* Zr3Te2Se (Cmcm, no. 63): PET-OMat-S (machine-learned potential) V/N 22.9 Å³ per atom
* Co2FeGe (Pm-3m): r²SCAN V/N 11.7 Å³ per atom
* Sc2Rh4ZnGa (P4/mmm, no. 123): r²SCAN V/N 14.9 Å³ per atom
* Rb2SrCr2O8 (R-3m, no. 166): PET-OMAD-S (machine-learned potential) V/N 15.7 Å³ per atom